Q: What does r²SCAN+D3(BJ) give for LiGaSe2 [Pccm] (Pccm order with 50% unlike pairs)?
A: The energy relative to the Ibam ordering is 22.02 meV atom⁻¹.